Formula, Space group, System, Functional, Remark, Result
ordered Mg0.75Cd0.25Te, "P-43m, cubic", "scandium replacing magnesium, atomically ordered alloy", HSE06 hybrid DFT, this method missed its lab check on levels, FWHM at 300 K of the luminescence from hole capture by a centre of charge 0 0.28 eV
zirconium orthosilicate, "I4_1/amd, tetragonal", carbon replacing zirconium, DD-RSH-CAM, -, FWHM at 300 K of the luminescence from hole capture by a centre of charge -1 1.28 eV
ordered Mg0.5Zn0.5O, "Pmc2_1, orthorhombic", "platinum replacing zinc, atomically ordered alloy", HSE06 hybrid DFT, -, FWHM at 300 K of the luminescence from hole capture by a centre of charge 0 0.73 eV
rutile germanium oxide, -, niobium replacing germanium, DD-RSH-CAM, this method missed its lab check on levels, FWHM at 300 K of the luminescence from hole capture by a centre of charge 0 0.70 eV
ordered In0.25Al0.75P, "P-43m, cubic", "lithium replacing indium, atomically ordered alloy", HSE06 hybrid DFT, -, luminescence band width at 300 K for capture of an electron by the defect with charge -1 0.37 eV
ordered Mg0.25Zn0.75Se, "P-43m, cubic", "arsenic replacing zinc, atomically ordered alloy", HSE06 hybrid DFT, -, FWHM at 300 K of the luminescence from hole capture by a centre of charge 0 0.54 eV
ordered In0.25Al0.75As, "P-43m, cubic", "molybdenum interstitial, atomically ordered alloy", DD-RSH-CAM, a lower state may be missing; this method missed its lab check on levels, FWHM at 300 K of the luminescence from hole capture by a centre of charge 0 0.24 eV
HfZrO4, P-1, "Ce on Hf's site, an ordered alloy", DD-RSH-CAM, not checked against measurements, FWHM at 300 K of the luminescence from hole capture by a centre of charge -1 0.74 eV
ordered AlSb0.5As0.5, "P-4m2, tetragonal", "niobium replacing aluminum, atomically ordered alloy", DD-RSH-CAM, -, luminescence band width at 300 K for capture of an electron by the defect with charge +1 0.21 eV
ordered Ga0.125Al0.875N, "Cm, monoclinic", "bromine replacing nitrogen, chemically ordered alloy, 4b position with a first shell of 3 Al and 1 Ga at a mean radius of 1.90 Å", DD-RSH-CAM, -, FWHM at 300 K of the luminescence from hole capture by a centre of charge +1 0.74 eV
ordered ZnSe0.25S0.75, "P-43m, cubic", "phosphorus replacing sulfur, atomically ordered alloy", DD-RSH-CAM, this method missed its lab check on levels, luminescence band width at 300 K for capture of an electron by the defect with charge 0 0.41 eV
macedonite (lead titanium oxide), -, lithium replacing titanium, DD-RSH-CAM, a charge may not be stable, luminescence band width at 300 K for capture of an electron by the defect with charge -2 0.65 eV
Al7BN8, "Cm, monoclinic", "cadmium replacing boron, atomically ordered alloy", DD-RSH-CAM, a charge may not be stable; this method missed its lab check on levels, luminescence band width at 300 K for capture of an electron by the defect with charge 0 0.58 eV
cubic strontium titanium oxide, "Pm-3m, cubic", silver interstitial, DD-RSH-CAM, a lower state may be missing; this method missed its lab check on levels, luminescence band width at 300 K for capture of an electron by the defect with charge +2 0.79 eV
GaAl3P4, P-43m, "Ag on Al's site, an ordered alloy", DD-RSH-CAM, -, luminescence band width at 300 K for capture of an electron by the defect with charge -1 0.25 eV
BN, F-43m, Ca on B's site, HSE06 hybrid DFT, not converged with the cell's size; not checked against measurements, luminescence band width at 300 K for capture of an electron by the defect with charge 0 0.62 eV
B-niobia, -, nickel interstitial, DD-RSH-CAM, a lower state may be missing; this method missed its lab check on levels, luminescence band width at 300 K for capture of an electron by the defect with charge +3 0.68 eV
YAG (Y3Al5O12), Ia-3d, "Pd on Al's site, on the 16a site with 6 O neighbours at a mean 1.92 Å", DD-RSH-CAM, -, luminescence band width at 300 K for capture of an electron by the defect with charge 0 0.88 eV
zinc-blende CdTe, F-43m, Hf on Cd's site, HSE06 hybrid DFT, -, FWHM at 300 K of the luminescence from hole capture by a centre of charge +1 0.29 eV
α-tellurium dioxide, "P4_12_12, tetragonal", iridium replacing tellurium, HSE06 hybrid DFT, -, luminescence band width at 300 K for capture of an electron by the defect with charge 0 0.67 eV